DFT results

orthorhombic BaGa₂Te₄ [No. 66] / r2SCAN / density 5.180 g cm⁻³ / ⟨dNN⟩ 2.774 Å / lattice constant a 6.791 Å / lattice parameter b 12.16 Å / lattice constant c 12.22 Å / average of the 8 shortest interatomic distances from the Ba site 3.620 Å
Cu3SF8 [C222] / r2SCAN / density 3.819 g cm⁻³ / ⟨dNN⟩ 1.921 Å / lattice constant a 5.228 Å / lattice parameter b 10.01 Å / lattice constant c 6.228 Å / average of the 6 shortest interatomic distances from the S site 1.876 Å
cubic BaSrTi₂O₆ [No. 225] / PBEsol / density 5.646 g cm⁻³ / ⟨dNN⟩ 2.135 Å / lattice constant a 7.885 Å / average of the 6 shortest interatomic distances from the Ti site 1.971 Å
tetragonal BeNa₂GeO₄ [No. 82] / r2SCAN / density 3.578 g cm⁻³ / ⟨dNN⟩ 1.834 Å / lattice constant a 4.978 Å / lattice constant c 7.178 Å / average of the 4 shortest interatomic distances from the Na site 2.323 Å
monoclinic Ta₂Fe₃Ni₄ [No. 12] / PBEsol / density 11.79 g cm⁻³ / ⟨dNN⟩ 2.500 Å / lattice constant a 8.254 Å / lattice parameter b 3.575 Å / lattice constant c 7.751 Å / conventional unit cell angle β 109.7 °
C5H4P2O3Te2 [P-1] / rVV10 / density 2.946 g cm⁻³ / ⟨dNN⟩ 1.437 Å / lattice constant a 7.833 Å / lattice parameter b 8.008 Å / lattice constant c 8.255 Å / average of the 2 shortest interatomic distances from the P site 1.425 Å
Ga3AlP4 [Cm] / r2SCAN / density 3.678 g cm⁻³ / ⟨dNN⟩ 2.360 Å / lattice constant a 14.32 Å / lattice parameter b 3.848 Å / lattice constant c 6.662 Å / conventional unit cell angle β 117.7 °
orthorhombic BaCd₂Pd [No. 63] / r2SCAN / density 7.378 g cm⁻³ / ⟨dNN⟩ 2.912 Å / lattice constant a 4.524 Å / lattice parameter b 11.29 Å / lattice constant c 8.261 Å / average of the 6 shortest interatomic distances from the Cd site 3.010 Å